DFT results

[r2SCAN molecular dynamics] Si(100)(2×1)-Cl, one Cl per dimer atom, with F substituted for Cl at 3.4 nm⁻², one impact of a neutral 25 eV Ar atom, at normal incidence onto a 0 K slab, aimed 0.1 Å from the highest Si, flight line 0.58 Å from F (1.5 Å above the top) and 0.10 Å from Si (at the top), depth below the top host atom, heights above it negative (remark: one trajectory, not a mean): projectile nearest-neighbour distance after 1.2 fs = 3.24 Å, projectile nearest-neighbour distance after 7.1 fs = 2.60 Å, projectile nearest-neighbour distance after 13.1 fs = 1.99 Å, projectile nearest-neighbour distance after 19.7 fs = 1.58 Å, projectile nearest-neighbour distance after 21.3 fs = 1.58 Å, projectile nearest-neighbour distance after 30.3 fs = 2.26 Å